Q: What does DFT-PBEsol give for Ti3MoN2 (Pc, No. 7)?
A: The density of states within about 0.4 eV of the Fermi level is 0.568 states/eV per atom and the energy relative to the Imm2 order is -12.62 meV/atom.

Q: What does DFT-PBEsol give for columbium carbide (NbC) (R3m, No. 160)?
A: The density of states within about 0.4 eV of the Fermi level is 0.485 states/eV per atom.